DFT results

Formula	System	Theory	Remark	Result
H/Al3Sc(111) (Al–Sc-terminated surface)	1.1 H atoms/nm², most stable site	BEEF-vdW on rescaled rev-vdW-DF2 geometries	the same calculation in rev-vdW-DF2 missed its lab check on pure metals	hydrogen adsorption energy E_ads referenced to gas-phase 1/2 H2 (negative values are exothermic) -0.34 eV
atomic C adsorbate on the Mo(110) slab	1.8 C atoms/nm², most stable site	BEEF-vdW on rescaled rev-vdW-DF2 geometries	the same calculation in rev-vdW-DF2 missed its lab check on pure metals	adsorption energy of carbon with respect to gaseous CH4 less 2 H2 (negative values are exothermic) 1.14 eV
AlCl3 adsorbed on InP(100)-(2×2), ending in P dimers with one H each	coverage 0.72 per nm², intact	HSE06-D3//r2SCAN+rVV10	not checked against measurements	E(adsorbate/surface) − E(surface) − ½E(Al2Cl6) -1.37 eV
AlCl3 on H-terminated 4H-SiC(0001), all top-layer Si dangling bonds capped by H	coverage 1.02 per nm², intact	RPBE-D3//r2SCAN+rVV10	not checked against measurements	E(adsorbate/surface) − E(surface) − ½E(Al2Cl6) 0.08 eV
one H2O molecule on free-standing monolayer 1H-WS2 with two S vacancies, one in each face and as close as they can be	-	rev-vdW-DF2 on r2SCAN+rVV10 geometries	r2SCAN+rVV10 missed its lab check on the few such cases measured; the molecule can also react with the sheet	energy of the physisorbed state relative to the separated adsorbate and surface -0.204 eV
AlMe2Cl adsorbed on bare rutile SnO2(110)	coverage 0.78 per nm², intact	HSE06-D3//r2SCAN+rVV10	not checked against measurements; depends on the slab's thickness; at best metastable, as a reacted form is lower in r2SCAN+rVV10	adsorption energy referenced to half a gas-phase [AlMe2Cl]2 molecule -2.35 eV
atomic H adsorbate on the W(110) slab	1.8 H atoms/nm², most stable site	RPBE on rescaled rev-vdW-DF2 geometries	the same calculation in rev-vdW-DF2 missed its lab check on pure metals	hydrogen adsorption energy E_ads referenced to gas-phase 1/2 H2 (negative values are exothermic) -0.61 eV
AlMe2Cl adsorbed on GaAs(110), with one OH on each top Ga and one H on each top As	coverage 0.74 per nm², intact	HSE06-D3//r2SCAN+rVV10	not checked against measurements; the surface is metastable, as it has a lower form; at best metastable, as a reacted form is lower in r2SCAN+rVV10	adsorption energy referenced to half a gas-phase [AlMe2Cl]2 molecule -1.29 eV
one CH4 molecule on free-standing monolayer h-BN with a ten-atom hole (two fused rings) whose 8 rim atoms each carry one H	the relaxed defect's two sides differ, and one is called the upper	rev-vdW-DF2 on r2SCAN+rVV10 geometries	r2SCAN+rVV10 missed its lab check on the few such cases measured	adsorption energy (in its physisorption well on the upper side, negative if bound) -0.150 eV; adsorption energy (in its physisorption well on the way out below, negative if bound) -0.150 eV
AlMe3 adsorbed on fluorinated bixbyite Y2O3(111), with 9.3 F per nm²	coverage 0.52 per nm², intact	rev-vdW-DF2//r2SCAN+rVV10	not checked against measurements; one of several forms of this termination	adsorption energy relative to ½ Al2Me6 -1.36 eV
AlMe3 adsorbed on α-quartz SiO2(0001) with 9.7 geminal silanols per nm²	coverage 0.70 per nm², intact	ωB97M-V//r2SCAN+rVV10	the same calculation in r2SCAN+rVV10 missed its lab check	adsorption energy relative to ½ Al2Me6 -0.50 eV
adsorbed BH3 on clean NiAl(110)	coverage 1.08 per nm², intact	RPBE	the same calculation in r2SCAN+rVV10 missed its lab check	E(adsorbate/surface) − E(surface) − ½E(B2H6) -0.27 eV
2×2 Ga adatom structure of clean GaN(000-1)	reaction InCH3(g) → InCH3* (adsorption of a growth species), 1.05 nm² cell	rev-vdW-DF2//r2SCAN+rVV10	not checked against measurements; a bond of the slab itself opens	adsorption energy E_ads (negative if bound) -2.60 eV
dimethylaluminium chloride adsorbed on adsorbate-free Au(111)	coverage 0.86 per nm², intact	rev-vdW-DF2	the same calculation in r2SCAN+rVV10 missed its lab check; the real surface's reconstruction is left out	adsorption energy referenced to half a gas-phase [AlMe2Cl]2 molecule -0.20 eV
AlMe2Cl on the clean, unpassivated In0.5Ga0.5As(110) surface	coverage 0.69 per nm², intact	r2SCAN+rVV10 in VASP	this method missed its lab check; the alloy is an ordered stand-in	adsorption energy referenced to half a gas-phase [AlMe2Cl]2 molecule -0.97 eV
AlMe3 adsorbed on Si(111), with one CH3 on each top Si atom	coverage 0.87 per nm², intact	RPBE-D3//r2SCAN+rVV10	not checked against measurements	adsorption energy relative to ½ Al2Me6 0.00 eV
H-covered GaP(001)-2×2	reaction As2(g) → As2* (adsorption of a growth species), one H on each dimer, 1.18 nm² cell	HSE06-D3(BJ)//r2SCAN+rVV10	not checked against measurements	adsorption energy (negative if bound) -0.94 eV
AlMe2Cl adsorbed on a free monolayer of MoSe2	coverage 0.66 per nm², intact	RPBE-D3//r2SCAN+rVV10	not checked against measurements	adsorption energy referenced to half a gas-phase [AlMe2Cl]2 molecule -0.08 eV
Me3Al on the unpassivated Ni(100) surface	coverage 1.04 per nm², intact	vdW-DF2	the same calculation in r2SCAN+rVV10 missed its lab check; at best metastable, as a reacted form is lower in r2SCAN+rVV10	adsorption energy relative to ½ Al2Me6 -0.53 eV
AlCl3 on β-Si3N4(0001) with 6.0 Si-H and 6.0 NH per nm²	coverage 0.67 per nm², intact	HSE06-D3//r2SCAN+rVV10	not checked against measurements	E(adsorbate/surface) − E(surface) − ½E(Al2Cl6) -1.07 eV
AlCl3 on hydroxylated β-Ga2O3(010) carrying 5.8 on-top and 5.8 bridging OH groups per square nanometre	coverage 0.73 per nm², intact	r2SCAN+rVV10	not checked against measurements; at best metastable, as a reacted form is lower in r2SCAN+rVV10	E(adsorbate/surface) − E(surface) − ½E(Al2Cl6) -1.95 eV
atomic N adsorbate on the Si-terminated TaSi2 (10-12) facet	1.0 N atoms/nm², most stable site	r2SCAN+rVV10 on rescaled rev-vdW-DF2 geometries	the same calculation in rev-vdW-DF2 missed its lab check on pure metals	adsorption energy of N relative to gas-phase NH3 − 3/2 H2 (negative = exothermic) -0.44 eV
one H2O molecule on free-standing monolayer 1H-MoS2 with one S vacancy in the upper face	-	r2SCAN+rVV10	r2SCAN+rVV10 missed its lab check on the few such cases measured	adsorption energy (in its physisorption well on the upper side, negative if bound) -0.218 eV
AlMe2Cl adsorbed on bare θ-TaN(0001), ending in Ta	coverage 1.12 per nm², intact	rev-vdW-DF2	the same calculation in r2SCAN+rVV10 missed its lab check; the surface is metastable, as it has a lower form; at best metastable, as a reacted form is lower in r2SCAN+rVV10	adsorption energy referenced to half a gas-phase [AlMe2Cl]2 molecule -1.61 eV
AlMe2Cl adsorbed on AlN(10-10), with one NH2 on each top Al and one H on each top N	coverage 1.08 per nm², intact	rev-vdW-DF2//r2SCAN+rVV10	not checked against measurements	adsorption energy referenced to half a gas-phase [AlMe2Cl]2 molecule -0.94 eV
one Ar atom on free-standing monolayer h-BN with a four-atom hole (one N and its three neighbours) whose 6 rim atoms each carry one H	-	HSE06-D3(BJ) on r2SCAN+rVV10 geometries	r2SCAN+rVV10 missed its lab check on the few such cases measured	energy of the physisorbed state relative to the separated adsorbate and surface -0.120 eV
AlCl3 adsorbed on bare rutile GeO2(110)	coverage 0.93 per nm², intact	rev-vdW-DF2//r2SCAN+rVV10	not checked against measurements; depends on the slab's thickness	E(adsorbate/surface) − E(surface) − ½E(Al2Cl6) -1.65 eV
atomic P on the Si-terminated tetragonal MoSi2(112) surface	1.2 P atoms/nm², most stable site	rev-vdW-DF2	this method missed its lab check on pure metals	adsorption energy of P relative to gas-phase PH3 − 3/2 H2 (negative = exothermic) -1.07 eV
AlMe3 adsorbed on Ge(100)-(2×1), with one OH and one H on each dimer, and every OH on the same side of the row	coverage 0.78 per nm², intact	rev-vdW-DF2//r2SCAN+rVV10	not checked against measurements; at best metastable, as a reacted form is lower in r2SCAN+rVV10	adsorption energy relative to ½ Al2Me6 -0.92 eV
clean Ge-terminated Si(001)-(2×1)	reaction As4(g) → As4* (adsorption of a growth species), 2.36 nm² cell	rev-vdW-DF2//r2SCAN+rVV10	not checked against measurements	adsorption energy E_ads (negative if bound) -1.24 eV
AlMe2Cl adsorbed on TiN(111), with a full layer of O in the places of the next N, and H on one O in three	coverage 1.08 per nm², intact	r2SCAN+rVV10	not checked against measurements; an idealized termination	adsorption energy referenced to half a gas-phase [AlMe2Cl]2 molecule -1.26 eV
AlMe3 adsorbed on hydroxylated α-Al2O3(0001), with 15.3 bridging OH per nm²	coverage 0.73 per nm², intact	HSE06-D3//r2SCAN+rVV10	not checked against measurements	adsorption energy relative to ½ Al2Me6 -1.25 eV